DFT results

r2SCAN predicts that intermetallic Mg2ZnAl6 (C2/m) has a density of states within about 0.2 eV of the Fermi level of 0.326 states/eV per atom. LDA gives Ge3C (P-3m1) a density of states within about 0.2 eV of the Fermi level of 0.205 states/eV per atom, a shear modulus (Hill average) of 59.82 GPa, a Young's modulus (Hill average) of 150.3 GPa, an elastic constant C11 of 165.3 GPa, an elastic constant C12 of 67.79 GPa and an elastic constant C13 of 52.73 GPa. MS2 gives Sc3AlO (Pmmm) (on the lattice of Sc3InO) a density of states within about 0.2 eV of the Fermi level of 0.535 states/eV per atom. r2SCAN gives intermetallic MgAg2Cu (I4/mmm) (under biaxial strain of -2.4% in the (110) plane) a density of states within about 0.2 eV of the Fermi level of 0.280 states/eV per atom, a mean Fermi velocity of 12.71 10⁵ m/s, an energy relative to the unstrained cell of 8.313 meV/atom and a mean in-plane stress, positive in tension of -3.688 GPa. AM05 predicts that intermetallic WRuCu2 (Ama2) (remark: doubtful) has a density of states within about 0.2 eV of the Fermi level of 0.668 states/eV per atom. rev-vdW-DF2 gives ScZrP2 (P4/mmm) a density of states within about 0.2 eV of the Fermi level of 0.356 states/eV per atom and a mean Fermi velocity of 6.854 10⁵ m/s. PBEsol predicts that TiSi2S6 (P-31m) has a density of states within about 0.2 eV of the Fermi level of 0.139 states/eV per atom, a shear modulus (Hill average) of 62.39 GPa, a Young's modulus (Hill average) of 157.1 GPa, an elastic constant C11 of 200.1 GPa, an elastic constant C12 of 75.70 GPa and an elastic constant C13 of 71.53 GPa. r2SCAN gives intermetallic Ca2Co3Ag (R-3m) a density of states within about 0.2 eV of the Fermi level of 0.577 states/eV per atom, a spin polarisation near the Fermi level of -51.09 % and a largest spin moment on one atom of 1.678 μB. HSE06 predicts that intermetallic MgPt2Al (P4/mmm) has a density of states within about 0.2 eV of the Fermi level of 0.187 states/eV per atom. PBEsol gives ZrNiAl-type HfRuP (remark: doubtful: the average over energy may be far from the value at the Fermi level itself, and can even change the other way) a density of states within about 0.2 eV of the Fermi level of 0.601 states/eV per atom. r2SCAN predicts that intermetallic Nb2TaMo3 (P2/m) has a density of states within about 0.2 eV of the Fermi level of 0.647 states/eV per atom, a Drude plasma energy (mean over directions) of 7.422 eV and a resistivity times mean free path, ρλ (mean over directions) of 7.375 10⁻¹⁶ Ω m². r²SCAN+rVV10 predicts that rhodium nickel indium boride (Rh2NiInB) (P4/mmm) (remark: doubtful: the average over energy may be far from the value at the Fermi level itself, and can even change the other way) has a density of states within about 0.2 eV of the Fermi level of 0.183 states/eV per atom.